| formula | symmetry | functional | result | observed |
|---|---|---|---|---|
| Ba3O9Rh2 | P63/mmc, No. 194 | r²SCAN | mass density 6.06 g/cm^3; energy above the convex hull of competing phases 32 meV per atom; cohesive energy 4.80 eV per atom | - |
| alpha-B6O | - | r²SCAN | mass density 2.62 g/cm^3; energy above the convex hull of competing phases -42 meV per atom | density = 2.601 g/cm³ |
| As4S29 | P1, No. 1 | r2SCAN+rVV10 | mass density 2.23 g/cm^3; energy above the convex hull of competing phases 34 meV per atom; cohesive energy 3.09 eV per atom | - |
| Cd31CmAsTe23S8 | Cm | r2SCAN+rVV10 | mass density 5.69 g/cm^3; energy above the convex hull of competing phases 42 meV per atom; cohesive energy 2.63 eV per atom | - |
| As2GeKLi | I-4m2, No. 119 | r²SCAN | mass density 3.86 g/cm^3; energy above the convex hull of competing phases 36 meV per atom; cohesive energy 2.90 eV per atom | - |
| BaCs2Hf2O6 | I4/mmm, No. 139 | r²SCAN | mass density 6.82 g/cm^3; energy above the convex hull of competing phases 106 meV per atom; cohesive energy 6.04 eV per atom | - |
| GaIn3O6 | Pna21, No. 33 | r²SCAN | mass density 6.66 g/cm^3; energy above the convex hull of competing phases 41 meV per atom; cohesive energy 4.58 eV per atom | - |
| Mn3O6W | R-3, No. 148 | r²SCAN | mass density 6.31 g/cm^3; energy above the convex hull of competing phases 29 meV per atom; cohesive energy 5.59 eV per atom | - |
| CsIr17Nb2 | P-3m1, No. 164 | r²SCAN | mass density 15.24 g/cm^3; energy above the convex hull of competing phases 370 meV per atom; cohesive energy 6.64 eV per atom; density of states at the Fermi energy 1.01 per eV per atom | - |
| Br10Hg3Ti5 | Cm, No. 8 | rev-vdW-DF2 | mass density 5.43 g/cm^3; energy above the convex hull of competing phases 61 meV per atom | - |
| Co2GaGe | Fm-3m, No. 225 | r²SCAN | mass density 9.17 g/cm^3; energy above the convex hull of competing phases 87 meV per atom; cohesive energy 4.10 eV per atom; density of states at the Fermi energy 0.31 per eV per atom | - |
| La4Si2AsO8Cl | P21/m | r2SCAN+rVV10 | mass density 5.53 g/cm^3; energy above the convex hull of competing phases 23 meV per atom; cohesive energy 6.68 eV per atom | - |
| Cs2W2O7 | P21/c | r²SCAN | mass density 6.61 g/cm^3; energy above the convex hull of competing phases 12 meV per atom; cohesive energy 5.75 eV per atom | - |
| BaGa | Cmcm, No. 63 | r2SCAN+rVV10 | mass density 5.03 g/cm^3; cohesive energy 3.08 eV per atom; density of states at the Fermi energy 0.823 per eV per atom | - |
| NbO10ScTi2Zn2 | Pbcm, No. 57 | r²SCAN | mass density 4.51 g/cm^3; energy above the convex hull of competing phases 41 meV per atom; cohesive energy 6.08 eV per atom | - |
| orthorhombic B3Ni4 | - | r²SCAN | mass density 7.72 g/cm^3; energy above the convex hull of competing phases -19 meV per atom; cohesive energy 5.59 eV per atom; density of states at the Fermi energy 0.39 per eV per atom | density = 7.55 g/cm³ (o-B3Ni4, orthorhombic) |
| GeSi3 | R-3m, No. 166 | r²SCAN | mass density 3.14 g/cm^3; energy above the convex hull of competing phases 7 meV per atom; cohesive energy 4.46 eV per atom | - |
| Aurivillius-phase Bi4O15SrTi4 | Cmc21, No. 36 | r²SCAN | mass density 7.34 g/cm^3; energy above the convex hull of competing phases 3 meV per atom; cohesive energy 5.54 eV per atom | density = 7.4456 g/cm³ (orthorhombic, four-layer bismuth layer structure, ceramic, X-ray density, X-ray diffraction) |
| CsNi3S4 | P6/mmm, No. 191 | r²SCAN | mass density 3.85 g/cm^3; energy above the convex hull of competing phases 11 meV per atom; cohesive energy 4.02 eV per atom; density of states at the Fermi energy 0.52 per eV per atom | - |
| Rb6Cu3MnTa2Se4S8 | Fddd | r²SCAN | mass density 4.03 g/cm^3; energy above the convex hull of competing phases 38 meV per atom; cohesive energy 4.00 eV per atom | - |
| Mn3PdO8·4H2O | P-1, No. 2 | r2SCAN+rVV10 | mass density 3.34 g/cm^3; energy above the convex hull of competing phases 72 meV per atom; cohesive energy 4.12 eV per atom | - |
| NiO3Sc | P21/c, No. 14 | r²SCAN | mass density 5.29 g/cm^3; energy above the convex hull of competing phases 20 meV per atom; cohesive energy 5.87 eV per atom | - |
| Ba3Mg4Ru2 | I4/mcm | r2SCAN+rVV10 | mass density 4.31 g/cm^3; energy above the convex hull of competing phases 336 meV per atom; cohesive energy 2.78 eV per atom; density of states at the Fermi energy 0.51 per eV per atom | - |
| Ca3C12BrF | P3m1 | r2SCAN+rVV10 | mass density 2.79 g/cm^3; energy above the convex hull of competing phases 72 meV per atom; cohesive energy 6.58 eV per atom; density of states at the Fermi energy 0.17 per eV per atom | - |
| triclinic CaO5Si2 | - | r²SCAN | mass density 3.55 g/cm^3; energy above the convex hull of competing phases 62 meV per atom; cohesive energy 6.32 eV per atom | - |
| TaGe2 | Fddd | r²SCAN | mass density 11.15 g/cm^3; energy above the convex hull of competing phases 73 meV per atom; cohesive energy 5.39 eV per atom; density of states at the Fermi energy 0.32 per eV per atom | TaGe2 (CrSi2 type, P6222): density = 11.392 g/cm³ (X-ray density) |
| Ru8Sn5Ta3 | P4/mmm, No. 123 | r²SCAN | mass density 12.56 g/cm^3; energy above the convex hull of competing phases 31 meV per atom; cohesive energy 5.92 eV per atom; density of states at the Fermi energy 0.48 per eV per atom | - |
| Ag5AlTe4 | P1, No. 1 | r2SCAN+rVV10 | mass density 6.81 g/cm^3; cohesive energy 3.09 eV per atom | - |
| CdTiO3 | Pnma | r²SCAN | mass density 6.30 g/cm^3; cohesive energy 5.38 eV per atom | density = 6.5 g/cm³ (orthorhombic, 298 K) |
| Ir2K6O9 | Cmcm, No. 63 | r²SCAN | mass density 4.22 g/cm^3; energy above the convex hull of competing phases 15 meV per atom; cohesive energy 3.98 eV per atom | - |
| Co3Ga7 | Im-3m, No. 229 | r²SCAN | mass density 7.52 g/cm^3; energy above the convex hull of competing phases 105 meV per atom; cohesive energy 3.50 eV per atom; density of states at the Fermi energy 0.43 per eV per atom | - |
| C9Sc6Ta2Zr2 | P-1, No. 2 | r²SCAN | mass density 6.19 g/cm^3; energy above the convex hull of competing phases 32 meV per atom; cohesive energy 7.07 eV per atom; density of states at the Fermi energy 0.25 per eV per atom | - |